crystal	space group	case	method	remark	result
orthorhombic zirconium oxide	Pca2_1	interstitial Pt (Pt_i), using elemental reference phases for the atomic chemical potentials	rev-vdW-DF2 with HSE06 band edges	a lower state may be missing; not checked against measurements	ΔH_f (E_F = E_VBM + E_g/2) 5.95 eV; stable charge state q at midgap E_F 0.00 e
alpha-gallium(III) nitride	-	Ag on the Ga site (Ag_Ga), using elemental reference phases for the atomic chemical potentials	r2SCAN with HSE06 band edges + a polaron self-interaction correction	not checked against measurements	ΔH_f (E_F = E_VBM + E_g/2) 5.89 eV; stable charge state q at midgap E_F -1 e
hexagonal La2O3	P-3m1	interstitial Ni, with the pure elements as reservoirs	rev-vdW-DF2 with HSE06 band edges	a lower state may be missing; not checked against measurements	ΔH_f (E_F = E_VBM + E_g/2) 2.88 eV; stable charge state q at midgap E_F 0.00 e
cubic dicopper oxide	Pn-3m	B on the O site (B_O), using elemental reference phases for the atomic chemical potentials	rev-vdW-DF2 with HSE06 band edges	not checked against measurements	ΔH_f (E_F = E_VBM + E_g/2) 2.95 eV; stable charge state q at midgap E_F 0.00 e
2H-tungsten disulphide	-	interstitial Zn (Zn_i), using elemental reference phases for the atomic chemical potentials	HSE06	a lower state may be missing; not checked against measurements	ΔH_f (E_F = E_VBM + E_g/2) 2.21 eV; stable charge state q at midgap E_F 1 e; formation energy E_f of the defect with charge +2 for a Fermi level at the top of the valence band 0.87 eV; formation energy E_f of the defect with charge +1 for a Fermi level at the top of the valence band 1.41 eV; formation energy E_f of the defect with charge 0 for a Fermi level at the top of the valence band 2.33 eV
cubic zinc(II) selenide	-	O on the Se site (O_Se), using elemental reference phases for the atomic chemical potentials	r2SCAN with HSE06 band edges	not checked against measurements	ΔH_f (E_F = E_VBM + E_g/2) -0.47 eV; stable charge state q at midgap E_F 0.00 e
wurtzite zinc(II) oxide	-	interstitial Ru (Ru_i), using elemental reference phases for the atomic chemical potentials	rev-vdW-DF2 with HSE06 band edges	a lower state may be missing; not checked against measurements	ΔH_f (E_F = E_VBM + E_g/2) 4.20 eV; stable charge state q at midgap E_F 2 e
ferroelectric LiTaO3	R3c	La on Li's site, with the pure elements as reservoirs	r2SCAN with HSE06 band edges	not checked against measurements	ΔH_f (E_F = E_VBM + E_g/2) -3.41 eV; stable charge state q at midgap E_F 2 e
ScAl7N8	Cm	interstitial Ni, an ordered alloy, with the pure elements as reservoirs	rev-vdW-DF2 with HSE06 band edges	a lower state may be missing; not checked against measurements	ΔH_f (E_F = E_VBM + E_g/2) 4.28 eV; stable charge state q at midgap E_F 0.00 e
ZrSiO4	I41/amd	P on Si's site, with the pure elements as reservoirs	r2SCAN with HSE06 band edges	not checked against measurements	ΔH_f (E_F = E_VBM + E_g/2) 1.51 eV; stable charge state q at midgap E_F 1 e
2H-tungsten(IV) selenide	P6_3/mmc	interstitial Cl (Cl_i), using elemental reference phases for the atomic chemical potentials	r2SCAN+rVV10 with HSE06 band edges	a lower state may be missing; not converged with the cell's size; not checked against measurements	ΔH_f (E_F = E_VBM + E_g/2) 1.99 eV; stable charge state q at midgap E_F -1 e
orthorhombic ordered Hf0.5Zr0.5O2	Cmmm	Au on the Zr site (Au_Zr), using elemental reference phases for the atomic chemical potentials	rev-vdW-DF2 with HSE06 band edges	not checked against measurements	ΔH_f (E_F = E_VBM + E_g/2) 11.03 eV; stable charge state q at midgap E_F -1 e